DFT results

Within HSE06, the (10-10) surface of Y4Zn3Al (R-3m) (5.8 Å film) is found to have a theoretical electronic band gap of 0.00 eV.
lanthanum aluminum oxide (Imma) was studied in HSE06, where its theoretical electronic band gap equals 5.15 eV. Measurements on LaAlO3 (perovskite, R-3c) find a band gap of 5.6 eV.
Within HSE06, a (11-20)-oriented surface of NiAg2Cu4 (R3m) (d_slab = 5.3 Å) is found to have a theoretical electronic band gap of 0.00 eV.
A (010)-oriented surface of Cs2SnZn2Te4 (C2/m) (d_slab = 6.7 Å) was studied in HSE06, where its theoretical electronic band gap equals 1.79 eV.
The (100) surface of Ga3Al2Sb5 (C2) (14.5 Å film) was studied in HISS, where its theoretical electronic band gap equals 0.96 eV. When Al0.4Ga0.6Sb (alloy, F-43m) is measured, the band gap is 1.16 eV (300 K, cast ingot, p-type 8.6e17 to 2.8e18 cm-3, optical).
Within HSE12s, a thin film exposing the (001) face of Fe2Pd8Au (ca. 12 Å thick, in the ordered crystal's own setting, outermost Pd sites occupied by Cu) is found to have a theoretical electronic band gap of 0.00 eV.
A (010)-oriented surface of KCNSe (P2_1/c) (d_slab = 11.2 Å) was studied in HSE06, where its theoretical electronic band gap equals 4.59 eV.
PdN2O6 (P2_1/c) was studied in HISS, where its theoretical electronic band gap equals 4.72 eV.
Within AM05, a (010)-oriented surface of Mg2GaGe (P2_1/m) (d_slab = 4.0 Å) is found to have a theoretical electronic band gap of 0.00 eV.
Ca3TaN3 (Cmcm) was studied in HISS, where its theoretical electronic band gap equals 1.29 eV.
Within HSE06, LiZrPtGa (F-43m) is found to have a theoretical electronic band gap of 1.80 eV.
A (100)-oriented surface of In4AlP4Sb (I-4m2) (d_slab = 4.2 Å) was studied in HSE06, where its theoretical electronic band gap equals 1.54 eV.
A (100)-oriented surface of CaMgGe (Pnma) (d_slab = 18.5 Å) was studied in HSE03+SOC, where its theoretical electronic band gap equals 0.30 eV.
U2SO3Cl4 (R3m) was studied in r2SCAN+D3(BJ), where its theoretical electronic band gap equals 1.48 eV.
A (110)-oriented surface of Ta4NbW (P4/mmm) (d_slab = 9.2 Å) was studied in PBEsol, where its theoretical electronic band gap equals 0.00 eV.
Within PBEsol+D3(BJ), a nanosheet of Cu2Sb2Se5 (C2/m) (2 layers thick) is found to have a theoretical electronic band gap of 0.00 eV.
Within PBEsol, a (110)-oriented surface of ZrRuRhGa (F-43m) (d_slab = 8.8 Å) is found to have a theoretical electronic band gap of 0.00 eV.
Within SOGGA, UPtGa (P-62m) is found to have a theoretical electronic band gap of 0.00 eV. When it is measured, the band gap is 0 eV (ZrNiAl type, a metal, no gap).
Within LDA, a (010)-oriented surface of Y2Rh2Zn (Immm) (d_slab = 5.8 Å) is found to have a theoretical electronic band gap of 0.00 eV.
A (10-10)-oriented surface of LaScNi2Ga2 (P-3m1) (d_slab = 11.0 Å) was studied in PBEsol, where its theoretical electronic band gap equals 0.00 eV.
Within HSE06, BaSr4La (Amm2) is found to have a theoretical electronic band gap of 0.00 eV.
A (100) film of Mg2Zn2Al (about 13 Å thick (on the ordered crystal's own axes), with Ca for the outermost Mg) was studied in HISS, where its theoretical electronic band gap equals 0.00 eV.
A sheet of NbMo2S2Se4 (Cm) (2 layers) was studied in r2SCAN+D3(BJ), where its theoretical electronic band gap equals 0.00 eV.
Within HISS, Cs3RbGd4Se8 (R-3m) is found to have a theoretical electronic band gap of 2.74 eV.